Computed values

Within GGA-PBEsol, Sb substituting for Sn (site 3 of 3) in PdSn4 in C2/m (1 in 24) is found to have an energy of substitution of 0.19 eV.

Within HSE, a neutral Au vacancy (site 3 of 5) in TaAu5 in Amm2 (36-atom cell, Ta-rich) (remark: doubtful: it includes the strain energy of another functional's geometry) is found to have a defect formation energy of 0.55 eV.